Computed values

With RPBE, we obtain for a lone Zn adatom at a step of Cu(100) whose edge runs along a close-packed row (remark: the same calculation in r2SCAN+rVV10 missed its lab check on barriers) a hopping barrier on the upper terrace of 0.264 eV, a hopping barrier along the step's foot of 0.226 eV, a barrier for descending the step by a hop, from its upper edge of 0.277 eV, a Ehrlich-Schwoebel barrier by a hop (descent saddle less terrace saddle) of 0.079 eV, a barrier for descending the step by exchange, from its upper edge of 0.533 eV and a Ehrlich-Schwoebel barrier by exchange (descent saddle less terrace saddle) of 0.335 eV.
Calculations on the gas-phase ligand exchange Ga(CH3)3 + Si(CH3)3(N(CH3)2) → Ga(N(CH3)2)(CH3)2 + Si(CH3)4 with ωB97X-D3(BJ) yield an activation entropy at 298 K and 1 bar (from separated reactants, singlet path) of -240.4 J/(mol K) and a zero-point contribution to the activation enthalpy (from separated reactants, singlet path) of 16.0 kJ/mol.